Simulation summary

Within r²SCAN, Ti2PdAu in P4/mmm is found to have a ρλ along the worst axis of 9.28 ×10⁻¹⁶ Ω m².